an O vacancy with added NH near the interface of amorphous Al2O3 on monolayer MoS2, 1.5 Å into the amorphous Al2O3 from interface 1; HSE06+D3(BJ) (remark: one site in one model; the glass itself may hold the carrier; this method missed its lab check); transition level above valence band of monolayer MoS2 (+1/0) 0.15 eV
complex of one oxygen vacancy and 2 hydrogen atoms near the interface of amorphous SiO2 on single-layer MoS2, 1.8 Å into the a-SiO2 from interface 1; HSE06+D3(BJ) (remark: one site in one model; one charge is only metastable; the passivant doesn't stay bonded at the defect; includes a wider rearrangement of the stack; an unsure charge correction; this method missed its lab check); transition level above valence band of monolayer MoS2 (+4/+2) -0.23 eV; transition level above valence band of monolayer MoS2 (+4/0) -0.60 eV
near-interface Mo vacancy in the amorphous HfO2/monolayer MoS2 stack, 3.0 Å from interface 1 on the monolayer MoS2 side, 6-fold S-coordinated site; TASK (remark: one site in one model; includes a wider rearrangement of the stack; the carrier is trapped on other atoms nearby; not converged with the cell's size; the same calculation in HSE06 missed its lab check); transition level above valence band of monolayer MoS2 (+4/+3) 0.16 eV; transition level above valence band of monolayer MoS2 (+3/+2) 0.69 eV; transition level above valence band of monolayer MoS2 (+2/+1) 0.90 eV; transition level above valence band of monolayer MoS2 (+1/0) 1.32 eV; transition level above valence band of monolayer MoS2 (0/-2) 1.35 eV